Simulation summary

PET-OMat-S (machine-learned potential) gives Ti3Se4 (space group C2/m) (uniaxial strain ε = +0.75% along [001]) an energy relative to the unstrained cell of 0.235 meV/atom and a uniaxial stress, positive in tension of 0.507 GPa. TASK gives double perovskite Ca2LaNbO6 a mean electron effective mass of 1.27 m_e.